Calculated properties

According to transition-state theory on optB88-vdW//r2SCAN+rVV10, the reaction O-H* + HfCp(NMe2)3 → O-Hf(C5H5)(NMe2)2* + HNMe2 (HfCp(NMe2)3 = (cyclopentadienyl)tris(dimethylamido)hafnium) at a full inhibitor layer of CF3COOH (bound by CF3COOH + OH* → C2O2F3* + H2O; 3.4 per nm²), less one molecule per cell, on amorphous SiO$_{2}$ with 4.1×10¹⁴ OH/cm² (surface cell area 1.45 nm², p = 10 Pa) (remark: not checked against measurements; one patch of a glass that a learned potential made; the slab has a lower form; with estimated vibrations) has a log10 of the first-order rate constant for reaction of the adsorbed species, in s⁻¹, at 250 °C of 12.5, a log10 of the rate constant of the reverse reaction in s⁻¹ at 250 °C of 12.0 and a log10 γ (γ = reaction probability per collision) at 250 °C of 0.0. According to transition-state theory on HSE06-D3(BJ)//r2SCAN+rVV10, the reaction Si-H* + HfCp(NMe2)3 → Si-Hf(NMe2)3* + CpH (HfCp(NMe2)3 = (cyclopentadienyl)tris(dimethylamido)hafnium) on Si(110), with one H on each top Si atom (1.25 nm² cell, gas at 10 Pa) (remark: r2SCAN+rVV10 missed its lab check on sticking probabilities; with estimated vibrations) has a log10 of the first-order rate constant for reaction of the adsorbed species, in s⁻¹, at 250 °C of -9.6.